Relaxed structures from a DFT study of these cases:
- the reaction Hf(OH)2* + F* + H2O(g) → Hf(OH)3* + HF(g) at a top Hf atom (originally bonded to 6 F; already out on the surface, 6.3 Å from its lattice site) on fluorinated monoclinic HfO2(-111), with 18.3 F per nm²
- the reaction Hf(OH)3* + F* → Hf vacancy + HfF(OH)3(g) at a top Hf atom (originally bonded to 6 F; already out on the surface, 6.3 Å from its lattice site) on fluorinated monoclinic HfO2(-111), with 18.3 F per nm²
- the reaction Hf* + 4 F* → Hf vacancy + HfF4(g) at a top Hf atom (originally bonded to 6 F; already out on the surface, 6.3 Å from its lattice site) on fluorinated monoclinic HfO2(-111), with 18.3 F per nm²
- the reaction Hf* + 4 F* + 3 H2O(g) → Hf vacancy + HfF(OH)3(g) + 3 HF(g) at a top Hf atom (originally bonded to 6 F; already out on the surface, 6.3 Å from its lattice site) on fluorinated monoclinic HfO2(-111), with 18.3 F per nm²
- a top Hf atom (originally bonded to 6 F; already out on the surface, 6.3 Å from its lattice site) carrying 2 OH (the surface has 2 F fewer) on fluorinated monoclinic HfO2(-111), with 18.3 F per nm²
- a top Hf atom (originally bonded to 6 F; already out on the surface, 6.3 Å from its lattice site) carrying 3 OH (the surface has 3 F fewer) on fluorinated monoclinic HfO2(-111), with 18.3 F per nm²

They can include metastable forms and reference structures, such as a clean host or a free molecule. Learned potentials proposed many of the starting structures, and made any amorphous part.

A slab (F45H3Hf36O51), relaxed in r2SCAN+rVV10 with the first 48 atoms held:
135
Lattice="11.8704 0 0 -4.9449 11.0328 0 0 0 30" pbc="T T F"
F 9.338 1.95 6.002
F 3.736 5.632 6
F -1.868 9.308 6
F 6.496 1.331 6.55
F 0.893 5.012 6.549
F 7.156 8.689 6.55
F 2.478 2.904 6.79
F 8.741 6.584 6.793
F 3.136 10.257 6.793
F -0.059 2.375 6.91
F 6.208 6.051 6.912
F 0.603 9.726 6.913
F 7.902 3.656 7.112
F 2.297 7.333 7.113
F -3.308 11.009 7.113
F 10.588 0.273 7.436
F 4.982 3.952 7.436
F -0.624 7.63 7.437
O 4.238 0.622 7.831
Hf 9.644 2.478 7.787
O -1.368 4.301 7.831
Hf 4.039 6.155 7.787
O 4.898 7.978 7.832
Hf -1.566 9.832 7.787
Hf 6.326 0.195 8.047
Hf 0.721 3.875 8.045
Hf 6.986 7.552 8.046
Hf 3.796 2.488 8.232
Hf -1.809 6.166 8.234
Hf 4.457 9.844 8.233
F 8.348 0.873 8.5
F 2.743 4.551 8.499
F -2.862 8.229 8.502
Hf 0.484 0.349 8.714
Hf 6.749 4.027 8.713
Hf 1.143 7.705 8.713
F 1.806 2.053 8.871
O 5.873 2.157 8.941
F 8.072 5.729 8.873
O 0.267 5.835 8.941
F 2.467 9.407 8.875
O 6.533 9.512 8.942
O -0.677 2.062 9.205
O 5.588 5.74 9.205
O -0.017 9.419 9.206
O 8.494 3.226 9.455
O 2.889 6.904 9.455
O -2.716 10.583 9.456
O 3.791 2.899 10.186
O -1.785 6.575 10.187
O 4.484 10.311 10.154
O 6.599 0.193 10.476
O 1.016 3.873 10.534
O 7.262 7.559 10.482
O 0.215 0.267 10.805
O 6.477 3.946 10.816
O 0.881 7.61 10.826
Hf 5.478 1.985 11.103
Hf -0.103 5.652 11.124
Hf 6.156 9.331 11.093
O 4.845 7.784 11.198
O 4.208 0.41 11.266
Hf -0.266 2.302 11.266
O -1.378 4.088 11.289
Hf 5.964 6.003 11.296
Hf 0.37 9.676 11.304
Hf 8.542 3.51 11.51
Hf 2.932 7.16 11.487
O -1.567 9.031 11.547
Hf -2.678 10.835 11.515
O 9.669 1.699 11.618
O 4.004 5.364 11.559
Hf 8.372 0.114 11.699
Hf -2.856 7.475 11.729
Hf 2.787 3.748 11.808
O 8.021 5.558 11.98
O 2.429 9.232 12.004
O 1.758 1.818 12.081
O 7.236 1.9 12.274
O -3.971 9.265 12.298
O 1.623 5.598 12.383
O 5.061 10.15 12.615
O 4.487 2.837 12.684
O -1.134 6.519 12.709
F -0.142 2.678 13.328
O 5.972 6.369 13.319
O 0.441 9.951 13.381
O 8.681 3.692 13.576
O 3.213 7.385 13.588
O -2.258 10.945 13.599
O 8.03 0.028 13.91
O 2.397 3.642 13.939
O -3.216 7.359 13.851
O 0.164 0.113 14.099
Hf 7.615 5.41 14.074
Hf 2.172 9.163 14.101
Hf 1.479 1.629 14.24
Hf 7.681 2.126 14.41
F 0.745 7.429 14.382
O 6.441 3.776 14.541
Hf 2.097 5.677 14.516
F 6.187 8.758 14.508
Hf -3.571 9.383 14.559
Hf 5.183 10.773 14.587
F 5.666 1.316 14.655
F 9.752 1.7 14.664
F -0.004 5.021 14.662
Hf -1.314 6.894 14.679
Hf 4.5 3.372 14.766
O 4.07 5.31 14.903
O -1.517 8.837 15.047
Hf 4.874 7.141 15.138
Hf -0.684 10.685 15.09
F 3.349 1.681 15.205
F 3.968 9.195 15.304
F 9.236 5.5 15.393
F 6.656 6.195 15.708
F 1.175 9.753 15.744
F 2.701 7.195 15.873
F -2.981 10.938 15.852
O 0.527 2.369 15.984
F 7.949 8.559 16.24
F 7.755 1.911 16.322
H 0.091 1.622 16.436
O 1.788 4.825 16.374
F 5.766 10.888 16.427
F -0.65 6.277 16.603
F 4.65 3.259 16.665
Hf -0.218 4.196 16.826
F 4.377 0.011 16.937
F 4.993 7.463 16.99
O 9.958 3.408 17.067
H 2.408 4.983 17.095
H 9.169 2.865 17.167
F 0.383 4.169 18.602

A slab (F45H3Hf36O51), relaxed in r2SCAN+rVV10 with the first 48 atoms held:
135
Lattice="11.8704 0 0 -4.9449 11.0328 0 0 0 30" pbc="T T F"
F 9.338 1.95 6.002
F 3.736 5.632 6
F -1.868 9.308 6
F 6.496 1.331 6.55
F 0.893 5.012 6.549
F 7.156 8.689 6.55
F 2.478 2.904 6.79
F 8.741 6.584 6.793
F 3.136 10.257 6.793
F -0.059 2.375 6.91
F 6.208 6.051 6.912
F 0.603 9.726 6.913
F 7.902 3.656 7.112
F 2.297 7.333 7.113
F -3.308 11.009 7.113
F 10.588 0.273 7.436
F 4.982 3.952 7.436
F -0.624 7.63 7.437
O 4.238 0.622 7.831
Hf 9.644 2.478 7.787
O -1.368 4.301 7.831
Hf 4.039 6.155 7.787
O 4.898 7.978 7.832
Hf -1.566 9.832 7.787
Hf 6.326 0.195 8.047
Hf 0.721 3.875 8.045
Hf 6.986 7.552 8.046
Hf 3.796 2.488 8.232
Hf -1.809 6.166 8.234
Hf 4.457 9.844 8.233
F 8.348 0.873 8.5
F 2.743 4.551 8.499
F -2.862 8.229 8.502
Hf 0.484 0.349 8.714
Hf 6.749 4.027 8.713
Hf 1.143 7.705 8.713
F 1.806 2.053 8.871
O 5.873 2.157 8.941
F 8.072 5.729 8.873
O 0.267 5.835 8.941
F 2.467 9.407 8.875
O 6.533 9.512 8.942
O -0.677 2.062 9.205
O 5.588 5.74 9.205
O -0.017 9.419 9.206
O 8.494 3.226 9.455
O 2.889 6.904 9.455
O -2.716 10.583 9.456
O 3.791 2.9 10.186
O -1.785 6.575 10.187
O 4.485 10.312 10.154
O 6.599 0.193 10.476
O 1.016 3.873 10.534
O 7.262 7.56 10.483
O 0.215 0.267 10.805
O 6.476 3.946 10.816
O 0.881 7.61 10.826
Hf 5.478 1.985 11.103
Hf -0.103 5.652 11.123
Hf 6.155 9.332 11.094
O 4.845 7.784 11.197
O 4.207 0.41 11.265
Hf -0.267 2.302 11.266
O -1.379 4.089 11.289
Hf 5.964 6.004 11.296
Hf 0.37 9.677 11.303
Hf 8.542 3.51 11.51
Hf 2.932 7.161 11.487
O -1.568 9.031 11.548
Hf -2.678 10.835 11.516
O 9.669 1.7 11.617
O 4.005 5.365 11.56
Hf 8.373 0.114 11.699
Hf -2.857 7.475 11.729
Hf 2.788 3.749 11.807
O 8.021 5.557 11.979
O 2.431 9.232 12.002
O 1.757 1.819 12.082
O 7.236 1.899 12.274
O -3.971 9.267 12.301
O 1.623 5.598 12.383
O 5.061 10.15 12.616
O 4.485 2.834 12.685
O -1.133 6.518 12.708
F -0.144 2.678 13.328
O 5.974 6.373 13.318
O 0.441 9.952 13.38
O 8.682 3.692 13.576
O 3.211 7.385 13.588
O -2.259 10.948 13.601
O -3.216 7.357 13.849
O 8.03 0.028 13.91
O 2.397 3.642 13.94
O 0.164 0.113 14.11
Hf 7.615 5.41 14.073
Hf 2.172 9.165 14.1
Hf 1.479 1.63 14.238
Hf 7.681 2.127 14.408
F 0.746 7.428 14.384
O 6.438 3.775 14.533
Hf 2.099 5.678 14.515
F 6.189 8.76 14.514
Hf -3.569 9.379 14.559
Hf 5.183 10.772 14.591
F 5.664 1.316 14.661
F 9.752 1.701 14.662
F -0.003 5.021 14.664
Hf -1.314 6.892 14.677
Hf 4.5 3.369 14.767
O 4.071 5.308 14.902
O -1.514 8.835 15.039
Hf 4.874 7.14 15.136
Hf -0.686 10.684 15.095
F 3.343 1.68 15.214
F 3.966 9.192 15.303
F 9.236 5.498 15.392
F 6.654 6.189 15.708
F 1.178 9.758 15.744
F 2.705 7.191 15.874
F -2.971 10.923 15.857
O 0.529 2.372 15.984
F 7.957 8.542 16.236
F 7.757 1.922 16.322
H 0.093 1.626 16.438
O 1.789 4.827 16.375
F 5.747 10.889 16.435
F -0.65 6.281 16.603
F 4.665 3.253 16.664
Hf -0.216 4.2 16.828
F -0.576 11.02 16.947
F 4.995 7.463 16.988
O 9.962 3.409 17.07
H 2.406 4.997 17.097
H 9.173 2.867 17.166
F 0.386 4.186 18.604

A slab (F45H3Hf36O51), relaxed in r2SCAN+rVV10 with the first 48 atoms held:
135
Lattice="11.8704 0 0 -4.9449 11.0328 0 0 0 30" pbc="T T F"
F 9.338 1.95 6.002
F 3.736 5.632 6
F -1.868 9.308 6
F 6.496 1.331 6.55
F 0.893 5.012 6.549
F 7.156 8.689 6.55
F 2.478 2.904 6.79
F 8.741 6.584 6.793
F 3.136 10.257 6.793
F -0.059 2.375 6.91
F 6.208 6.051 6.912
F 0.603 9.726 6.913
F 7.902 3.656 7.112
F 2.297 7.333 7.113
F -3.308 11.009 7.113
F 10.588 0.273 7.436
F 4.982 3.952 7.436
F -0.624 7.63 7.437
O 4.238 0.622 7.831
Hf 9.644 2.478 7.787
O -1.368 4.301 7.831
Hf 4.039 6.155 7.787
O 4.898 7.978 7.832
Hf -1.566 9.832 7.787
Hf 6.326 0.195 8.047
Hf 0.721 3.875 8.045
Hf 6.986 7.552 8.046
Hf 3.796 2.488 8.232
Hf -1.809 6.166 8.234
Hf 4.457 9.844 8.233
F 8.348 0.873 8.5
F 2.743 4.551 8.499
F -2.862 8.229 8.502
Hf 0.484 0.349 8.714
Hf 6.749 4.027 8.713
Hf 1.143 7.705 8.713
F 1.806 2.053 8.871
O 5.873 2.157 8.941
F 8.072 5.729 8.873
O 0.267 5.835 8.941
F 2.467 9.407 8.875
O 6.533 9.512 8.942
O -0.677 2.062 9.205
O 5.588 5.74 9.205
O -0.017 9.419 9.206
O 8.494 3.226 9.455
O 2.889 6.904 9.455
O -2.716 10.583 9.456
O 3.794 2.903 10.186
O -1.782 6.59 10.178
O 4.481 10.311 10.158
O 6.602 0.187 10.485
O 1.016 3.874 10.533
O 7.263 7.561 10.479
O 0.217 0.273 10.802
O 6.479 3.945 10.816
O 0.88 7.614 10.823
Hf 5.482 1.986 11.109
Hf -0.111 5.651 11.116
Hf 6.155 9.336 11.092
O 4.853 7.781 11.19
O 4.208 0.415 11.262
Hf -0.268 2.302 11.27
O -1.385 4.081 11.259
Hf 5.97 6 11.283
Hf 0.378 9.677 11.315
Hf 8.543 3.501 11.513
Hf 2.936 7.17 11.478
Hf -2.677 10.849 11.514
O 9.673 1.69 11.639
O 4.012 5.37 11.563
O -1.557 9.038 11.576
Hf 8.364 0.105 11.718
Hf -2.856 7.481 11.72
Hf 2.787 3.756 11.802
O 8.026 5.557 11.976
O 2.432 9.215 12.03
O 1.758 1.832 12.086
O 7.234 1.898 12.285
O -3.966 9.282 12.29
O 1.629 5.607 12.369
O 5.051 10.126 12.618
O 4.49 2.851 12.688
O -1.181 6.474 12.683
F -0.133 2.752 13.322
O 5.997 6.361 13.312
O 0.48 10.018 13.381
O 8.692 3.692 13.578
O 3.273 7.375 13.584
O -2.257 10.974 13.605
O -3.214 7.393 13.845
O 8.043 0.029 13.928
O 2.404 3.678 13.936
O 0.143 0.172 14.019
Hf 7.66 5.41 14.067
F 0.695 7.487 14.086
Hf 2.176 9.138 14.152
Hf 1.463 1.669 14.252
Hf 7.687 2.13 14.443
Hf 2.099 5.737 14.481
F 6.243 8.792 14.491
Hf -3.562 9.438 14.544
O 6.451 3.812 14.57
Hf -1.31 6.964 14.644
Hf 5.189 10.802 14.571
F 5.655 1.37 14.651
F 9.76 1.724 14.706
F 0.018 5.1 14.696
Hf 4.5 3.418 14.761
O 4.051 5.365 14.923
Hf 4.95 7.154 15.038
O -1.511 8.902 15.019
Hf -0.657 10.744 15.042
F 3.35 1.712 15.198
F 4.018 9.166 15.285
F 9.291 5.511 15.358
F 6.721 6.275 15.691
F 1.832 0.017 15.826
F 2.349 7.407 15.755
F 1.17 9.821 15.754
O 0.517 2.466 15.985
F 8.012 8.597 16.237
F 7.687 1.806 16.31
O 1.856 4.862 16.372
F 5.815 10.815 16.394
H 0.083 1.729 16.452
O -0.588 6.434 16.611
F 4.584 3.309 16.667
Hf -0.148 4.343 16.819
F 10.012 3.516 16.939
F 4.772 7.246 16.917
F -0.674 10.98 16.919
H 2.564 4.918 17.025
H -0.624 7.04 17.359
F 0.294 4.353 18.638
